DFT results

Calculations on hexagonal Li$_3$PdGa$_2$Al$_3$ (space group P$\bar{6}$2m) with PBEsol yield a mean atomic volume of 15.2 Å³/atom.
Calculations on rhombohedral V$_3$Cr$_3$Ge$_2$ (space group R32) (under biaxial strain of -1.6% in the (0001) plane) with r²SCAN yield a computed energy band gap of 0.00 eV.
With r²SCAN, we obtain for orthorhombic TiNbMo$_{14}$ (space group Cmmm) (uniaxially strained by +3% along [001], zero transverse strain) an average nearest-neighbor distance of 2.736 Å, a distance from titanium to the closest atom in its first coordination shell of 2.742 Å and a d$_{max}$ from Ti to its first coordination shell of 2.830 Å.
With PET-OMat-S (machine-learned potential), we obtain for HfRhNiZn (space group I-4m2) a K$_0$ of 166 GPa.
Calculations on SrTiV2O8 (space group P-3m1) with HSE06 yield a computed energy band gap of 3.81 eV.
Calculations on orthorhombic Ta$_3$B$_4$ (space group Immm) with PBEsol yield an electronic density of states near the Fermi level (within about 0.2 eV) of 0.260 states/eV per atom.
With HSE06+D3(BJ), we obtain for 2H-tantalum diselenide (-2% strain applied along the [11$\bar{2}$0] axis) an electronic density of states near the Fermi level (within about 0.2 eV) of 0.639 states/eV per atom.
With MN12-SX, we obtain for monoclinic C$_4$H$_8$N$_2$O$_4$ (space group C2/m) (pressure: 2 GPa) a computed energy band gap of 4.53 eV.